Calculated properties

1. hydroxylated m-HfO2(001) with 7.6 bridging OH/nm², band of the antisymmetric Hf-O stretch of O bonded to three Hf (mixed with the skeletal bend at Hf bonded to Cl and four O; Hf-O stretch of O bonded to two Hf; the 2nd highest in wavenumber of 3 such; one mode per cell) at the reacting site after the step O-H* + (O)2HfCl2* → (O)3HfCl* + HCl (earlier: HfCl4 binds at O-H and loses Cl as HCl, then the grafted group loses Cl as HCl to another O-H; one surface proton had also moved), A_cell = 1.1 nm²: GGA-PBEsol (remark: the product may have lower forms) mean length of the stretching bonds 2.090 Å
2. hydroxylated α-cristobalite SiO2(101) (single silanols, 4.9 OH/nm²), band of the antisymmetric C-H stretch of CH3 bonded to N (the higher in wavenumber of 2 such; 6 modes per cell) at the reacting site after the step La-O-H* + Hf(NMe2)4 → La-O-Hf(NMe2)3* + HNMe2 (earlier: LaCp3 binds at O-H and loses Cp as CpH, then H2O replaces the grafted group's Cp with OH, releasing CpH (twice)), A_cell = 1.6 nm²: GGA-PBEsol (remark: another conformer than in r2SCAN+rVV10; other bonds also changed, which the equation doesn't show; the product may have lower forms) mean length of the stretching bonds 1.106 Å
3. β-Si3N4(0001) functionalized with NH2 at 6.0/nm² and NH at 6.0/nm², band of the free N-H stretch of hydrogen-bonded NH2 bonded to Si (the higher in wavenumber of 2 such; one mode per cell) at the reacting site before the step N-H* + N-Hf(NH2)3* → (N)2Hf(NH2)2* + NH3 (earlier: HfCl4 binds at N-H and loses Cl as HCl, then NH3 replaces the grafted group's Cl with NH2, releasing HCl (three times)), A_cell = 1.5 nm²: r2SCAN+rVV10 mean length of the stretching bonds 1.011 Å, Cartesian force constant between the bond's two atoms (along the bond) 42.0 eV/Å²
4. pristine Ru(0001) slab, band of the symmetric Ru-N stretch of N bonded to two C and two Ru (mixed with the Ru-C stretch of CH2 bonded to N and Ru; one mode per cell) at the reacting site after the step NMe2* → MeN=CH2* + H* (earlier: NMe2 is adsorbed alone), A_cell = 1.0 nm²: r2SCAN+rVV10 (remark: the product may have lower forms) mean length of the stretching bonds 2.098 Å, Cartesian force constant between the bond's two atoms (along the bond) 7.0 eV/Å², share of the named motion in the band 34 %
5. amorphous InGaZnO4 with 6.9 OH/nm², band of the O-H stretch of hydrogen-bonded OH bonded to Ga and In (one mode per cell) at the reacting site before the step O-SiH3* + H2O → O-SiH2(OH)* + H2 (earlier: SiH3(NiPr2) binds at O-H and loses NiPr2 as HNiPr2), A_cell = 1.2 nm²: rev-vdW-DF2 (remark: one small patch, and a learned potential made the glass) mean length of the stretching bonds 0.996 Å
6. otherwise H-covered Si(110), band of the antisymmetric Si-Cl stretch of Cl bonded to Si (one mode per cell) at the reacting site after the step SiHCl3(g) → SiHCl2* + Cl* (at two bonded surface atoms (bare Ge and bare Ge)), 1.3 nm² cell: rev-vdW-DF2 (remark: the product may have lower forms) mean length of the stretching bonds 2.068 Å
7. AlN(10-10), with one OH on each top Al and one H on each top N, band of the symmetric Mo-O stretch of O bonded to Mo (one mode per cell) at the reacting site after the step O-H* + MoO2Cl2 → O-MoO2Cl* + HCl, 0.9 nm² cell: r2SCAN+rVV10 (remark: the product may have lower forms) mean length of the stretching bonds 1.690 Å, Cartesian force constant between the bond's two atoms (along the bond) 47.8 eV/Å²
8. O/Ir(111) at θ = 1/4 ML, fcc hollow sites, (2×2), band of the Ru-C stretch of CH bonded to two C and Ru (one mode per cell) at the reacting site after the step RuCp2 → C10H9Ru* + H* (RuCp2 dissociates at a C-H bond of a ring), A_cell = 1.0 nm²: r2SCAN+rVV10 (remark: the product may have lower forms) mean length of the stretching bonds 2.174 Å, Cartesian force constant between the bond's two atoms (along the bond) 6.5 eV/Å², share of the named motion in the band 44 %
9. Mo(110) with O occupying threefold hollows at half-monolayer coverage, (2×1), band of the symmetric C-H stretch of CH3 bonded to Si (3 modes per cell) at the reacting site after the step SiMe3(NMe2) → SiMe3* + NMe2*, A_cell = 1.1 nm²: rev-vdW-DF2 (remark: the product may have lower forms) mean length of the stretching bonds 1.103 Å